DFT results

- half-Heusler HfPtGe(110) slab, 10.8-Å-thick slab: hybrid DFT (HSE06) ionization potential 4.45 eV
- ordered Cd₀.₅Hg₀.₅S₀.₅Se₀.₅(112̄0) slab (space group P3m1, No. 156), 8.4-Å-thick slab: DFT (LDA) ionization potential 5.87 eV
- BiSbSe₂Te (space group R3m, No. 160), two-dimensional structure, 3 monolayers: DFT (LDA) (remark: doubtful) ionization potential 5.78 eV
- In₂GaAs₃(112̄0) slab (space group P3m1, No. 156), 4.2-Å-thick slab: DFT (r2SCAN) ionization potential 5.37 eV